Calculated properties

r2SCAN meta-GGA predicts that YbCoGe<sub>2</sub> in Cmcm has a density of 8.94 g/cm³, an energy above competing phases of 13 meV/atom, a cohesive energy of 4.13 eV/atom and a states at Fermi level of 0.86 per eV per atom.

r2SCAN meta-GGA predicts that PbBe<sub>3</sub>Al<sub>2</sub>O<sub>7</sub> in P6<sub>3</sub>mc has a density of 5.66 g/cm³, an energy above competing phases of 47 meV/atom and a cohesive energy of 5.98 eV/atom.